* Ti3Ni (Imm2), point defect Al_Ni, 20% Al doping: HSE03 D(E) averaged from about 0.4 eV below to about 0.4 eV above E_F 0.805 states/eV per atom
* Y2TaPt4Ge3 (C222), point defect In_Ge (5-fold site), substituted fraction x = 1/9: DFT (PBEsol) D(E) averaged from about 0.4 eV below to about 0.4 eV above E_F 0.587 states/eV per atom
* BaFe2Al9 (P6/mmm): r2SCAN-L D(E) averaged from about 0.4 eV below to about 0.4 eV above E_F 0.591 states/eV per atom
* YTaAl (P4/nmm), neutral Y vacancy, 24-atom cell: OFR2 D(E) averaged from about 0.4 eV below to about 0.4 eV above E_F 0.889 states/eV per atom
* Nb4Mo3Fe (Pmmm), point defect W_Mo (14-fold site), substituted fraction x = 1/12: r2SCAN meta-GGA D(E) averaged from about 0.4 eV below to about 0.4 eV above E_F 0.733 states/eV per atom, spin polarization ratio near the Fermi energy 9.27 %, largest atomic spin magnetic moment 2.184 μB
* Sr3LaPd4 (P4/mmm), point defect Ag_Pd (8-fold site), substituted fraction x = 1/16: DFT (PBEsol) D(E) averaged from about 0.4 eV below to about 0.4 eV above E_F 0.393 states/eV per atom
* HfPdGe (P31m), Sb substituting for Ge (next to 6 Hf and 3 Pd), 1 in 9: DFT (PBEsol) D(E) averaged from about 0.4 eV below to about 0.4 eV above E_F 0.362 states/eV per atom
* ZrB2 (zirconium diboride) (P-3m1), point defect Na_Zr, substituted fraction x = 1/18: OFR2 D(E) averaged from about 0.4 eV below to about 0.4 eV above E_F 0.116 states/eV per atom
* Ag3Cu2 (R-3m), point defect V_Ag^0 (next to 9 Ag and 3 Cu), calculated in a cell of 35 atoms: vdW-DF3-opt2 D(E) averaged from about 0.4 eV below to about 0.4 eV above E_F 0.285 states/eV per atom
* RhBiS2 (R-3m): DFT-LDA D(E) averaged from about 0.4 eV below to about 0.4 eV above E_F 0.285 states/eV per atom
* Ti5Mo5Ge3Si3 (Cm), point defect Zr_Ti (next to 2 Ge, 2 Mo, 3 Si and 4 Ti), substituted fraction x = 1/10: N12 D(E) averaged from about 0.4 eV below to about 0.4 eV above E_F 0.615 states/eV per atom
* Pb2TiNbO6 (Fm-3m): r2SCAN meta-GGA D(E) averaged from about 0.4 eV below to about 0.4 eV above E_F 0.259 states/eV per atom
* Sr5Bi3 (P63/mcm), point defect Ge_Bi, substituted fraction x = 1/12: r2SCAN meta-GGA D(E) averaged from about 0.4 eV below to about 0.4 eV above E_F 0.261 states/eV per atom
* HfZrTa2Se8 (Cm), I substituting for Se (site 6 of 8), 1 in 16: r2SCAN+rVV10 D(E) averaged from about 0.4 eV below to about 0.4 eV above E_F 0.358 states/eV per atom
* Rh3Pt (I4/mmm), point defect V_Rh^0 (site 2 of 2), calculated in a cell of 32 atoms: r2SCAN meta-GGA D(E) averaged from about 0.4 eV below to about 0.4 eV above E_F 1.459 states/eV per atom
* Zr2V3Al (R-3m), point defect Vac_V^0, calculated in a cell of 24 atoms: HSEsol D(E) averaged from about 0.4 eV below to about 0.4 eV above E_F 0.942 states/eV per atom
* Chevrel-phase KMo6S8, point defect P_S (3-fold site), substituted fraction x = 1/16: r2SCAN meta-GGA D(E) averaged from about 0.4 eV below to about 0.4 eV above E_F 0.524 states/eV per atom
* Ta2NbN3 (Amm2), point defect O_N (next to 6 Ta), 6.67% O doping: DFT-LDA D(E) averaged from about 0.4 eV below to about 0.4 eV above E_F 0.101 states/eV per atom
* Ti4ZnN2 (Cmcm), point defect C_i^0, calculated in a cell of 42 atoms: HSE06 hybrid DFT D(E) averaged from about 0.4 eV below to about 0.4 eV above E_F 0.309 states/eV per atom
* YbPt3 (Pm-3m), point defect Ir_Pt, substituted fraction x = 1/24: DFT (PBEsol) (remark: doubtful: the cells may be in different spin or electronic states, so their differences needn't come from the stated change) D(E) averaged from about 0.4 eV below to about 0.4 eV above E_F 2.936 states/eV per atom, spin polarization ratio near the Fermi energy -49.37 %, net magnetic moment of the simulation cell (spin only) 5.171 μB
* Ca3Au4 (R-3), Zn substituting for Au (site 1 of 3), 1 in 16: DFT (PBEsol) D(E) averaged from about 0.4 eV below to about 0.4 eV above E_F 0.441 states/eV per atom
* Sr3Pt4Al4 (I-42m): GAM D(E) averaged from about 0.4 eV below to about 0.4 eV above E_F 0.438 states/eV per atom
* YRe4Si2 (P42/mnm): r2SCAN meta-GGA D(E) averaged from about 0.4 eV below to about 0.4 eV above E_F 0.443 states/eV per atom
* Pd2P (Cmc21): BEEF-vdW D(E) averaged from about 0.4 eV below to about 0.4 eV above E_F 0.347 states/eV per atom